Relaxed structures from a DFT study of the reaction Si2H6* → SiH3SiH2* + H* on Si-terminated tetragonal WSi2(112) precovered with 8.0 Cl per nm²

They can include metastable forms and reference structures, such as a clean host or a free molecule. Learned potentials proposed many of the starting structures, and made any amorphous part.

A slab (Cl10Si60W24), relaxed in rev-vdW-DF2 with the first 48 atoms held:
94
Lattice="12.8777 0 0 -3.2607 9.6582 0 0 0 27.5" pbc="T T F"
Si 3.079 3.092 6
Si 9.518 3.092 6
Si -0.154 6.311 6
Si 6.285 6.311 6
Si 3.051 9.531 6
Si 9.49 9.531 6
Si 5.51 2.3 6.67
Si 11.949 2.3 6.67
Si 2.276 5.519 6.67
Si 8.715 5.519 6.67
Si -0.957 8.739 6.67
Si 5.482 8.739 6.67
W 1.479 1.485 7.322
W 7.918 1.485 7.322
W 4.685 4.705 7.322
W 11.124 4.705 7.322
W 1.451 7.924 7.322
W 7.89 7.924 7.322
Si 3.887 0.671 7.973
Si 10.326 0.671 7.973
Si 0.654 3.89 7.973
Si 7.093 3.89 7.973
Si 3.86 7.109 7.973
Si 10.299 7.109 7.973
Si 3.085 3.098 8.643
Si 9.524 3.098 8.643
Si -0.148 6.317 8.643
Si 6.29 6.317 8.643
Si 3.057 9.537 8.643
Si 9.496 9.537 8.643
W 5.493 2.283 9.294
W 11.932 2.283 9.294
W 2.26 5.503 9.294
W 8.699 5.503 9.294
W -0.973 8.722 9.294
W 5.465 8.722 9.294
Si 1.462 1.468 9.946
Si 7.901 1.468 9.946
Si 4.668 4.688 9.946
Si 11.107 4.688 9.946
Si 1.435 7.907 9.946
Si 7.874 7.907 9.946
Si 3.893 0.676 10.616
Si 10.332 0.676 10.616
Si 0.66 3.896 10.616
Si 7.099 3.896 10.616
Si 3.866 7.115 10.616
Si 10.304 7.115 10.616
W -0.155 6.302 11.24
W 6.27 6.314 11.238
W 3.076 3.071 11.285
W 9.522 3.093 11.263
W 3.056 9.538 11.272
W 9.496 9.547 11.256
Si 11.962 2.304 11.893
Si 8.691 5.541 11.869
Si -0.953 8.745 11.858
Si 5.477 8.7 11.904
Si 5.502 2.32 11.971
Si 2.263 5.54 12.004
Si 7.976 1.446 12.598
Si 1.427 7.915 12.73
Si 1.455 1.48 12.788
Si 11.067 4.703 12.803
Si 4.761 4.783 12.77
Si 7.825 7.854 12.803
W 3.886 0.629 13.137
W 10.364 0.675 13.129
W 7.186 3.929 13.146
W 10.288 7.143 13.114
W 0.631 3.931 13.247
W 3.881 7.219 13.222
Si 3.006 3.565 13.797
Si -0.238 6.363 13.813
Si 9.441 9.481 13.83
Si 9.511 3.038 13.863
Si 3.002 9.561 13.875
Si 6.147 6.059 14.361
Si 11.938 2.353 14.523
Si 8.762 5.619 14.476
Si 5.76 8.615 14.491
Si -0.983 8.762 14.457
Si 6.744 2.121 14.741
Cl 3.806 2.032 15.177
Si 1.201 4.834 15.546
Cl 2.72 6.577 15.466
Cl 5.665 5.46 16.331
Cl 9.055 5.479 16.532
Cl -1.089 8.965 16.527
Cl 11.815 2.116 16.589
Cl 5.775 8.822 16.561
Cl -0.304 5.738 16.706
Cl 7.038 2.001 16.779
Cl 2.151 3.832 17.115
